PdAuAgIn (space group I-4m2), (100) surface, 6.2 Å film by HSE06 => electronic density of states near the Fermi level (within about 0.2 eV) 0.273 states/eV per atom
Hf2RhZn (space group P4/mmm), (110) surface, 11.6 Å film by PBEsol => electronic density of states near the Fermi level (within about 0.2 eV) 0.844 states/eV per atom
V3Ir (space group Fm-3m), (110) surface, 4.2 Å film by GAM => electronic density of states near the Fermi level (within about 0.2 eV) 1.146 states/eV per atom
Sc4IrCoNi2 (space group R-3m) by r2SCAN+rVV10 => electronic density of states near the Fermi level (within about 0.2 eV) 0.596 states/eV per atom